Calculated properties

When MoWSrBaO₈ (No. 82) is calculated with hybrid DFT (HSE06), the a is 5.539 Å, the lattice constant c is 12.42 Å, the ρ_calc is 5.514 g/cm³ and the mean nearest-neighbour distance is 1.921 Å.
When In₄Pt₇Pd (No. 2) is calculated with SevenNet-0 (machine-learned potential), the bulk modulus B is 168 GPa.